Calculated properties

| Formula | Symmetry | Case | Theory | Remark | Result |
|---|---|---|---|---|---|
| electron-induced cleavage of a free Ni(CO)3(N2) molecule into neutral Ni(CO)3, the N2⁺ fragment ion and 2 outgoing electrons | - | - | B2GP-PLYP-D3(BJ)//ωB97X-D3(BJ) | not checked against measurements | 0 K thermochemical threshold energy 16.27 eV |
| the gas-phase dissociative ionization e⁻ + SbO2F → SbOF + O⁺ + 2 e⁻ | - | - | PBE0-D3(BJ)//ωB97X-D3(BJ) | not checked against measurements | 0 K thermochemical threshold energy 15.82 eV |
| a-Si3N4 with 4.3 NH2/nm² and 4.3 NH/nm² | - | reaction RuO4 → RuO4* (in which the surface's Si-N bond parts) at a full inhibitor layer of octylphosphonic acid (bound by OctPO3H2 + NH2* → PC8H18O3* + NH3; 4.3 per nm²), less one molecule per cell,, 1.16 nm² cell, gas at 10 Pa | transition-state theory on HSE06-D3(BJ)//r2SCAN+rVV10 | not checked against measurements; a structure isn't fully relaxed; from a constrained structure, not a true saddle; its edge-sharing tetrahedra may be unusually reactive; its electronic state is in doubt; one patch of a glass that a learned potential made; other bonds change too; the reference layer relaxed to a lower form; the slab has a lower form; with estimated vibrations | decadic logarithm of the rate coefficient in s⁻¹ for reaction out of the adsorbed state at 250 °C -38.8 |
| water attack on Si(OH)F2-F with Si–F bond rupture in aqueous media | - | 3 further explicit waters, in pure water, associative path | ωB97M-V/SMD//B3LYP-D4 | this method missed its lab check | ΔG‡ component at 25 °C from the electronic energy in vacuum 38.1 kJ mol⁻¹; implicit solvation contribution to the free energy barrier at 25 °C -50.5 kJ mol⁻¹; ΔZPVE term in ΔG‡ (25 °C) 1.4 kJ mol⁻¹; thermal enthalpy contribution to the Gibbs free energy of activation at 25 °C -1.4 kJ mol⁻¹; contribution of the entropy of activation to ΔG‡ at 25 °C (−TΔS‡) 44.7 kJ mol⁻¹ |
| F on O's site in amorphous In-Zn oxide (In:Zn = 1:1) | - | at an O site originally bonded to In at 2.08 Å, In at 2.09 Å, In at 2.26 Å, In at 2.33 Å, Fermi level at the conduction band minimum, against ½F2 and ½O2 | DD-PBE0 | a learned potential made the glass; not checked against measurements; one site in one model | defect formation energy, q = +1 -1.34 eV |
| Br-covered Cu(100) at a coverage of 15.8 Br atoms/nm², starting from the clean surface | - | reaction 1/2 Br2(g) → Br(surface), 1.01 nm² cell | RPBE//r2SCAN+rVV10 | r2SCAN+rVV10 missed its lab check; a rebuilt layer, which a real surface needn't reach | average ΔE of reaction over the coverage range from zero to the present coverage -0.79 eV; mean ΔE_rxn from 11.8 nm⁻² up to this coverage -0.28 eV |
| InGaZnO4 | P2/m | N on O's site next to a vacancy of In, Ga and Zn ordered in rows, charge 0, spin 1, on the In site with 6 O at a mean 2.19 Å and the O site with 1 Ga and 3 In at a mean 2.15 Å, about C1 symmetry, nucleus: Zn with 4 O at 1.94 to 2.19 Å and 1 N at 2.13 Å, 2.13 Å from the atom with the most spin | PBEsol on HSE06 geometries | - | CQ(⁶⁷Zn) 11.9 MHz; integrated spin magnetization in the atom's Voronoi volume 0.065 electrons |
| Si–N bond cleavage by aqueous H2PO4⁻ in the silicon nitride cluster model Si(NH2)3-N(SiH3)2 | - | 3 further explicit waters, etchant at 1 mol/L, associative path | r2SCAN-D4/SMD//B3LYP-D4 | this method missed its lab check; the change with temperature is unreliable; probably overstates the barrier, as another protonated group would leave first; ωB97M-V's Si-N barriers are far below those from measured etch rates | log10 of the Eyring rate constant per bond (s⁻¹) at 80 °C and 1 M etchant 5.2; log10 of the Eyring rate constant per bond (s⁻¹) at 160 °C and 1 M etchant 5.0 |
| gaseous GaMe2(NEtMe)⁺ | - | doublet, cation of: (ethylmethylamido)dimethylgallium | ωB97X-D3(BJ) | - | Hirshfeld atomic charge of Ga 0.61 e; Hirshfeld partial charge on each Me ligand -0.05 e; q_Hirshfeld(NEtMe) 0.49 e; Hirshfeld spin on Ga 0.02; Hirshfeld ρs per Me ligand 0.01; ethylmethylamido Hirshfeld spin population 0.95 |
| gas-phase ligand exchange Ru(C2H5)Cp(CO)2 + AlI3 → RuCpI(CO)2 + Al(C2H5)I2 | - | - | r2SCAN-D4//ωB97X-D3(BJ) | not checked against measurements | activation enthalpy ΔH‡ at 298 K for the singlet pathway from isolated reactants 25.9 kJ mol⁻¹ |
| Sc-doped wurtzite GaN with Sc on 16.7% of cation sites | - | (0001) film at -2% biaxial strain, one quasi-random Ga40Sc8N48 cell, lowest unconstrained path found for polarization reversal in 48 formula units | DFT-LDA | not checked against measurements | switching barrier Eb 114.7 meV per formula unit |
| solid Al2(C4H7O3)2(Me)4 (C4H7O3 has SMILES COC(=O)C(C)[O-]) | - | molecular crystal, space group P21/c, 2 formula units per primitive cell, hypothetical packing copied from the Ga analogue | rev-vdW-DF2 | - | density 1.298 g/cm³; length of the crystallographic unique axis 8.125 angstrom; lowest zone-centre optical phonon wavenumber 29 1/cm |
| (010) surface of YF3 | - | ligand transfer F* + Hhfac → hfac* + HF, which hands hfac to a top Y atom (originally bonded to 8 F), 1.66 nm² cell | ωB97M-V//r2SCAN+rVV10 | r2SCAN+rVV10 missed its lab check on barriers; the product has a lower form | effective barrier including desorption, defined as the largest rise from any state to a later state 1.36 eV |
| gaseous ReOCl | - | name: chlorooxorhenium | ωB97M-V//ωB97X-D3(BJ) | - | energy of the relaxed cation relative to the cation at the neutral geometry -0.04 eV; anion relaxation energy (E_relaxed − E_neutral geometry) -0.26 eV |
| R-stacked bilayer BN switching from Ab Bc to Ab Ca stacking by interlayer sliding | - | at -2% biaxial strain, sites lettered from the bottom, anions in capitals | optB86b-vdW | not checked against measurements; sensitive to the choice of valence shells | Eb 24.61 meV/Å^2; activation energy for interlayer sliding 4.03 meV per unit cell; sliding energy barrier per unit area 0.769 meV/Å^2; τ_max for interlayer sliding 269 MPa |
| F_O defect in a-In-Ga-Zn-O with a cation ratio of In:Ga:Zn = 5:1:6 | - | at an O site originally bonded to Zn at 1.97 Å, In at 2.05 Å, In at 2.12 Å, Zn at 2.33 Å | HISS | a learned potential made the glass; not checked against measurements; one site in one model; includes a lasting rearrangement of the glass | transition level (1+/1-) below Ec -1.16 eV |
| perovskite (SrTiO3)_8 containing 7 substitutional Ca at Sr positions | - | one quasi-random cell, stress-free, space group Pm, pseudocubic axes a ≤ b ≤ c | DFT-LDA | the same calculation in r2SCAN+rVV10 missed its lab check; functionals disagree on how polar it is; the cell is polar, so this may be a frozen ferroelectric's response; omits the quantum motion that keeps real SrTiO3 non-polar | soft-mode frequency ωs in the a direction 87 1/cm; frequency of the b-polarised soft phonon 87 1/cm; soft-mode frequency (E ∥ c) 109 1/cm; soft-mode fraction of the ionic dielectric tensor component ε_ion,aa 0.15; fraction of the b-axis ionic permittivity due to the soft mode 0.46; relative weight of the soft mode in the phonon part of the permittivity (E ∥ c) 0.13 |
| Al(CH3)F* → Al(CH3)* + F* on the Al-terminated Al3Ti(110) surface | - | - | harmonic transition-state theory on rev-vdW-DF2 | this method missed its lab check on barriers | log10(k1/s⁻¹), forward step, T = 200 °C 7.8; log10(k1/s⁻¹), forward step, T = 300 °C 8.8; log10(k1/s⁻¹), forward step, T = 400 °C 9.4; 300 °C reverse rate constant per site at unit coverages, log10(k/s⁻¹) 12.0 |
| interstitial Mo in phosphosilicate glass, one P to every eight Si | - | charge +3, Fermi level at mid-gap, mean over cells' lowest sites | r²SCAN | not checked against measurements; the glass is a bond-switching model | dissolution energy relative to bulk Mo 6.62 eV; solution energy relative to an isolated Mo atom 1.00 eV |
| Al(CH3)2(ads) + TiBr4(ads) → Al(CH3)2Br(ads) + TiBr3(ads) on Al-terminated γ-TiAl(110) | - | - | harmonic transition-state theory on r2SCAN+rVV10//rev-vdW-DF2 | the same calculation in rev-vdW-DF2 missed its lab check on barriers; the energy of spin polarization is rev-vdW-DF2's; a lower minimum lies just before the saddle; the slab's lower magnetic state isn't used | log10 of the site-normalized forward rate constant in s⁻¹ at unit coverages, 200 °C 11.8; log10 of the site-normalized forward rate constant in s⁻¹ at unit coverages, 300 °C 11.8; log10 of the site-normalized forward rate constant in s⁻¹ at unit coverages, 400 °C 11.8 |
| a free-standing (101) film of 8 cation layers cut from polar orthorhombic (Pca21) ZrO2 | - | polar axis c, 1×2 cell, with 1 × (OH⁻ added on the positive face and H⁺ added on the negative face) per 74 Å² cell | r2SCAN+rVV10 | not checked against measurements | average bond length d_avg of O coordinated to 2 metal atoms at the surface with negative polarization charge 1.99 angstrom; average Bader charge of 2-fold cation-coordinated oxygen at the negatively polarized surface -1.24 e; average bond length d_avg of O coordinated to 3 metal atoms at the surface with negative polarization charge 2.15 angstrom; average Bader charge of 3-fold cation-coordinated oxygen at the negatively polarized surface -1.32 e; d_avg(OH–cation) for 2-fold coordination at the negative polar surface 2.25 angstrom; average Bader charge of OH coordinated to 2 cations on the negatively polarized surface -0.72 e |
| AuCd-type MoPt | - | - | RPBE + Boltzmann transport | the same calculation in r2SCAN missed its lab check | electrical resistivity due to phonon scattering at 673 K, current along a 45.6 uOhm cm; phonon-limited electrical resistivity along b at 673 K 40.2 uOhm cm; phonon-limited electrical resistivity along c at 673 K 82.4 uOhm cm; direction-averaged phonon-limited resistivity at 673 K 50.9 uOhm cm |
| hydrogen-covered silicon (110) surface | - | reaction GaCl3(g) + H* → GaCl2* + HCl(g) (exchange with a surface group; the two bonds swap partners) at a surface Si atom, 1.25 nm² cell | rev-vdW-DF2//r2SCAN+rVV10 | not checked against measurements | adsorption energy before reaction (negative if bound) -0.54 eV |
| alpha-ThSi2-type lanthanum digermanide | I41/amd | r2SCAN structure | HSE06 + Boltzmann transport with a constant relaxation time | the same calculation in r2SCAN missed its lab check on Hall coefficients for a constant mean free path | weak-field ordinary Hall coefficient at 295 K with the magnetic field along the a axis -2.65 ×10⁻¹⁰ m³/C; ordinary Hall coefficient R0 in the low-field limit (T = 295 K, H ∥ c, negative for electrons) -9.53 ×10⁻¹⁰ m³/C; direction-averaged ordinary low-field Hall coefficient RH at 295 K (negative for electrons) -4.94 ×10⁻¹⁰ m³/C |